Computed values

r²SCAN, of the electrons alone, at long wavelengths run on Ba4P2O [I4mm] finished: birefringence = 0.046, refractive index = 2.707
HSE06 run on Ti2BiLiO6 [R3] finished: calculated band gap = 4.15 eV
r²SCAN run on InIrSc2 [P4/mmm] finished: energy of formation = -0.83 eV per atom
the Wannier-Mott model (on r²SCAN's masses and permittivity) run on K2TeSe2 [Immm] finished: radius of the exciton by the Wannier-Mott model = 10.7 Å, binding energy of the exciton by the Wannier-Mott model = 0.103 eV
Boltzmann equation in r²SCAN run on wolframite-type TaScO4, temperature: 300 finished: mean lattice thermal conductivity in r2SCAN at 300 K = 9.4 W/(m K), lattice thermal conductivity in its worst direction at 300 K by the Boltzmann equation in r2SCAN = 6.73 W/(m K), ratio of the best direction's lattice thermal conductivity to the worst's at 300 K by the Boltzmann equation in r2SCAN = 1.77, mean width of the phonons, as a share of their frequency, at 300 K by the Boltzmann equation in r2SCAN = 1.6 %, share of the lattice thermal conductivity that is tunnelling between modes at 300 K by the Boltzmann equation in r2SCAN = 4 %
r²SCAN run on Ag2MgLi [Fm-3m] finished: phonon-limited resistivity at 300 K along the best direction in r2SCAN = 6.00 μΩ cm, ratio of the highest to the lowest resistivity by direction in r2SCAN = 1, phonon-limited resistivity at 77 K by Ziman's formula in r2SCAN = 1.17 μΩ cm, rise of the phonon-limited resistivity with temperature at 300 K in r2SCAN = 0.36 % per K, Drude lifetime of the electrons at 300 K in r2SCAN = 11.9 fs, plasma energy in r2SCAN = 8.30 eV
r²SCAN run on Cs3CuPdS4 [Cmcm] finished: density = 4.05 g/cm³, energy above competing phases = 33 meV/atom, cohesive energy = 3.35 eV/atom
PBEsol, Reuss's bound at 300 K run on Al2Ru3La5 [I2_13] finished: Reuss bulk modulus at 300 K by PBEsol = 74 GPa
r²SCAN run on Al2Au2Dy [P4/nmm] (remark: 4f levels left out) finished: calculated band gap = 0.00 eV
vdW-DF3-opt2 run on Ga3As2SCl [Pmn2_1] finished: bulk modulus = 31 GPa
rev-vdW-DF2 run on ZnLi2F4 [Cmmm] finished: volume = 10.6 Å³ per atom
r²SCAN run on PdP2O6 [Pmna] finished: net moment = 0.00 μB per atom